First-principles data

orthorhombic HfZnAl$_{2}$ [Cmcm]; r²SCAN; volumetric mass density: 7.41 g cm⁻³; decomposition energy (negative if stable): 138 meV atom⁻¹; energy of cohesion: 4.04 eV per atom; density of states at the Fermi level: 0.39 per eV per atom
monoclinic CuCd$_{2}$GaS$_{4}$ [Cm]; r²SCAN; volumetric mass density: 4.62 g cm⁻³; decomposition energy (negative if stable): 74 meV atom⁻¹; energy of cohesion: 3.27 eV per atom
monoclinic SiPN$_{3}$ [Cc]; r²SCAN; volumetric mass density: 2.99 g cm⁻³; decomposition energy (negative if stable): 8 meV atom⁻¹; energy of cohesion: 5.30 eV per atom
hexagonal SrZnOTe [P6$_{3}$mc]; r²SCAN; volumetric mass density: 5.25 g cm⁻³; decomposition energy (negative if stable): 12 meV atom⁻¹; energy of cohesion: 3.92 eV per atom